MgCd3Cu2O6 (P3m1), +1.6% biaxial strain in the (0001) plane, other dimensions held / DFT (r2SCAN) / calculated band gap: 0.00 eV
Pt<sub>3</sub>PdTi<sub>4</sub>Ge<sub>4</sub> (P-43m, cubic) / DFT-PBEsol / bulk modulus B: 163 GPa
TaAs<sub>2</sub> (tantalum diarsenide) (I4/mmm, tetragonal) / DFT-PBEsol / V/N: 16.3 A^3/atom
B<sub>3</sub>N<sub>2</sub>P (Imm2, orthorhombic), shear strain of +1.5% between the [001] and [100] directions / GFN1-xTB (tight binding) (remark: without LO-TO splitting) / highest-frequency Γ mode without LO–TO splitting: 982 cm^-1
TaNb4N5 (P-6m2), +2.4% biaxial strain in the (11-20) plane / WC / electronic density of states near the Fermi level (within about 0.2 eV): 0.081 states/eV per atom
HgCl2, sheet / DFT (r2SCAN) / nearest-neighbor distance averaged over all atoms: 2.529 Å / vertical distance between the top and bottom atoms: 3.089 Å / length of lattice vector a: 4.005 Å / average distance from the Cl site to its 2 nearest neighbors: 2.529 Å
SnZrS<sub>2</sub>Se<sub>2</sub> (Cm, monoclinic), under biaxial strain of -1.2% in the (100) plane / DFT (LDA) / electronic density of states near the Fermi level (within about 0.2 eV): 0.204 states/eV per atom / E<sub>strained</sub> − E<sub>unstrained</sub>: 2.370 meV/atom / half-trace of the in-plane stress tensor (compression negative): -1.477 GPa
Ni<sub>4</sub>PtCoFe<sub>2</sub> (Pmm2, orthorhombic) / DFT-PBEsol / net magnetic moment μ: 1.29 Bohr magnetons per atom
NbV<sub>2</sub>TaSi<sub>4</sub> (Pmmm, orthorhombic), under an applied pressure of 12 GPa / DFT-PBEsol / first-shell Si bond distance (max.): 2.842 Å / (V − V<sub>0</sub>)/V<sub>0</sub>: -5.853 %
WCrN<sub>2</sub> (P-3m1, trigonal) / DFT-PBE (remark: doubtful) / electronic density of states near the Fermi level (within about 0.2 eV): 0.689 states/eV per atom / mean Fermi velocity ⟨v<sub>F</sub>⟩: 4.340 10⁵ m/s
MnRuP2 (P21/m), -4.5% biaxial strain in the (100) plane / DFT (r2SCAN) / electronic density of states near the Fermi level (within about 0.2 eV): 0.264 states/eV per atom
ZrSi4C2Ge3 (R3m) / SevenNet-0 (machine-learned potential) (remark: doubtful: it includes the strain energy of another functional's geometry) / heat of formation: 0.19 eV atom⁻¹
GaScP<sub>2</sub>O<sub>8</sub> (P-4, tetragonal), under biaxial strain of +2% in the (001) plane / HSEsol / calculated minimum direct band gap: 6.783 eV
MgSrGe (F-43m, cubic), in the unit cell of CaMgGe / vdW-DF-cx / hole effective mass (harmonic mean over directions): 0.482 m_0 / polycrystalline shear modulus in the Voigt-Reuss-Hill approximation: 23.42 GPa / aggregate Young's modulus Y (VRH): 61.59 GPa / elastic tensor component C<sub>11</sub>: 110.0 GPa / elastic tensor component C<sub>12</sub>: 28.11 GPa
Cd<sub>2</sub>STe (P3m1, trigonal) / DFT (LDA) / V/N: 28.8 A^3/atom
MgZn5O6 (Cm), -2.25% biaxial strain in the (001) plane / DFT-PBE / hole effective mass (harmonic mean over directions): 0.599 m_0 / E<sub>strained</sub> − E<sub>unstrained</sub>: 6.917 meV/atom / half-trace of the in-plane stress tensor (compression negative): -3.917 GPa
Zr<sub>3</sub>CN (R3c, rhombohedral), +3.6% biaxial strain parallel to (0001), zero out-of-plane strain / PET-OMat-S (machine-learned potential) / E<sub>strained</sub> − E<sub>unstrained</sub>: 45.80 meV/atom / half-trace of the in-plane stress tensor (compression negative): 12.94 GPa
Zn2HfSnO6 (R3) / SevenNet-l3i5 (machine-learned potential) / heat of formation: -2.08 eV atom⁻¹
ReSTe, two-dimensional structure, in the unit cell of NbSTe / DFT-PBE (remark: doubtful) / net magnetic moment μ: 0.05 Bohr magnetons per atom
IrRuNa<sub>4</sub>O<sub>6</sub> (C2, monoclinic), uniaxial strain ∥ [100]: +0.5% / DFT-PBEsol / net magnetic moment μ: 0.25 Bohr magnetons per atom
Sn3SiO8 (C2/m) / GLLB-SC / calculated band gap: 3.04 eV
Mg<sub>3</sub>YSi<sub>2</sub> (P6/mmm, hexagonal) / DFT (LDA) / electronic density of states near the Fermi level (within about 0.2 eV): 0.461 states/eV per atom
AlGaAs<sub>2</sub> (P3m1, trigonal) / revPBE / elastic tensor component C<sub>33</sub>: 134.3 GPa / elastic tensor component C<sub>44</sub>: 31.51 GPa / ν<sub>H</sub>: 0.243 / theoretical Vickers hardness (H<sub>v</sub>, empirical model): 5.771 GPa / longitudinal wave velocity of the polycrystalline aggregate: 5.161 km s⁻¹ / transverse sound velocity v<sub>t</sub> of the polycrystalline aggregate: 3.007 km s⁻¹
LaKSiS<sub>4</sub> (P2<sub>1</sub>/m, monoclinic), uniaxial strain ∥ [100]: -0.5% / DFT-PBEsol / calculated band gap: 2.48 eV